DFT results

VAlC2 (space group P63mc) by PBEsol → theoretical minimum vertical band gap 0.806 eV
Al2CuAg2, (001)-oriented slab, film thickness ca. 9 Å, Miller indices {110} in the underlying tetragonal lattice, Ni substitution at the outermost Ag positions by PBE → theoretical VBM–CBM gap 0.00 eV
InGa2AsSb2 (space group P3m1), (11-20) surface, 8.8 Å film by PBE → ionisation energy 4.69 eV
ordered Sn0.2Si0.8C (space group R3m), point defect N_C (site 3 of 5), 1 out of 20 by GFN1-xTB (tight binding) → theoretical maximum bandgap in the neighbourhood of the Fermi energy 0.873 eV, theoretical highest occupied to lowest unoccupied eigenvalue gap 0.000 eV
Cu2Zn3Ca (space group P6/mmm) by PET-MAD-S 1.6 (machine-learned potential) → ΔH_f -0.27 eV per atom
CuPt-ordered In0.5Ga0.5As (space group R3m) by HSE06 → theoretical maximum bandgap in the neighbourhood of the Fermi energy 0.619 eV, theoretical highest occupied to lowest unoccupied eigenvalue gap 0.619 eV [expt.: In0.5Ga0.5As (alloy, F-43m): band gap = 0.72 eV (polycrystal, 300 K, direct, n = 5e16 to 2.5e18 cm-3, photoconductivity)]
Bi5SbTe9 (space group Cm), nanosheet, layer count 1 by PET-MAD-S 1.6+D3(BJ) (machine-learned potential) → ΔH_f -0.20 eV per atom
CdTe (space group P3m1), neutral Cd vacancy, 36-atom cell by revPBE+D3(BJ) (remark: doubtful) → total spin moment m_s of the cell 0.000 μB
ordered Cs0.5K0.5Br0.5I0.5 (space group Pmm2), point defect V_K^{0}, +1% biaxial strain in the (100) plane of the ordered structure, 32-atom supercell by PBEsol → average outward relaxation of the first-neighbor shell around the defect 0.261 Å, largest displacement magnitude among host-lattice atoms 0.849 Å
C15 Pt2Ca (space group Fd-3m), point defect B_i^{0}, Ca-rich environment, 24 atoms per supercell by PET-MAD-S 1.6 (machine-learned potential) → defect formation energy 1.53 eV
IrRu5 (space group R32), point defect Co_Ir, 1 out of 4 by PET-OMat-S (machine-learned potential) → energy of substitution 0.60 eV
half-Heusler NiMnSb (space group F-43m), (110) surface, 8.4 Å film by PBE → surface energy γ 1.18 J m⁻²
NbCuO3 (space group R-3c), point defect Zr_Nb, 1 out of 8 by PBEsol → a 5.172 Å, c 14.26 Å, doped-site bond distance d_avg, averaged over the 6 nearest neighbours 2.094 Å, relative variation of the volume per atom 0.971 %
ordered Rb0.5K0.5Cl(11-20) (space group R-3m), 6.8 Å thick by PBE+D3(BJ) → ionisation energy 5.56 eV
Cu2YBaO5 (space group P4/mmm) by PBE → a 3.892 Å, c 7.560 Å
ordered In0.4Ga0.4Al0.2P (space group Cm), point defect V_P^{0} (next to 2 Ga and 2 In), simulation box of 30 atoms by LDA → theoretical maximum bandgap in the neighbourhood of the Fermi energy 0.996 eV, theoretical highest occupied to lowest unoccupied eigenvalue gap 0.000 eV
NiMnTe2(11-20) (space group R-3m), 5.7 Å thick by PBEsol → work function φ 4.26 eV
6H-GeC (space group P63mc), Sb substituting for Ge (site 3 of 3), 1 in 18 by PBE → a 3.285 Å, c 16.09 Å, doped-site bond distance d_avg, averaged over the 4 nearest neighbours 2.123 Å, relative variation of the volume per atom 1.760 %
HfIn3Sc3MgO12 (space group C2) by MACE-MPA-0+D3(BJ) (machine-learned potential) → volume 14.5 A^3/atom
fluorite-type CoSi2(111) (space group Fm-3m), 9.3 Å thick by LDA (remark: doubtful: it includes the strain energy of another functional's geometry) → surface energy γ 1.84 J m⁻²
GaAuGeTe4 (space group I-4) by PBE → ΔH_f -0.17 eV per atom
Mo3S4Se2 (space group Cm), nanosheet, layer count 1 by LDA (remark: doubtful) → E_vac − E_CBM 3.99 eV
Ga6Se5S, point defect As_Se (site 5 of 5) in a sheet, 1 out of 15 by r2SCAN → total spin moment m_s of the cell 1 μB, maximum site-projected spin moment 0.217 μB
ordered Hf0.5Zr0.5SeTe (space group Pm) by PET-OMAD-S (machine-learned potential) (remark: doubtful: it includes the strain energy of another functional's geometry) → ΔH_f -1.10 eV per atom
VTaO5(010) (space group P21/m), 9.3 Å thick by r2SCAN → theoretical minimum vertical band gap 1.522 eV
GeSi5N8 (space group I-4), O substituting for N (next to 1 Ge and 2 Si), 1 in 16 by PBEsol → energy of substitution -0.19 eV
AgLaO2 (space group R-3m), point defect O_i^{0}, simulation box of 28 atoms by LDA → theoretical maximum bandgap in the neighbourhood of the Fermi energy 1.624 eV, theoretical highest occupied to lowest unoccupied eigenvalue gap 0.524 eV
Ni2TiSrSb2 (space group R3m), point defect Ni_Sb^{0} (4-fold site), simulation box of 24 atoms by PBEsol → density of electronic states g(E) within roughly 0.4 eV on either side of the Fermi level 0.429 states/eV per atom
AlSb (space group P3m1), point defect V_Al^{0}, 36-atom simulation cell, -0.75% equibiaxial strain parallel to (0001) by r2SCAN (remark: doubtful) → total spin moment m_s of the cell 0.239 μB, maximum site-projected spin moment 0.032 μB
ordered Hf0.5Zr0.5C (space group R-3m), point defect V_Hf^{0}, simulation box of 28 atoms by PBEsol → density of electronic states g(E) within roughly 0.4 eV on either side of the Fermi level 0.296 states/eV per atom
ordered Cd0.5Zn0.5F2(010) (space group Cmmm), 14.0 Å thick by RPBE → ionisation energy 7.87 eV
Mo3Ta3N4(110) (space group P4mm), 4.3 Å thick by PBEsol → mean distance to the closest neighbouring atom 2.083 Å, slab thickness d between the centres of the outermost atoms 2.489 Å, min. internuclear distance 2.027 Å